WCu₂O₄ (C2/c, No. 15), (010) face, on: cation; r²SCAN+U+rVV10; Ead of CO on a metal(loid) cation: -0.78 eV; Ead of H₂O on a metal(loid) cation: -0.79 eV; ΔΔE_ads(CO − H₂O) at a metal/metalloid ion site: 0.01 eV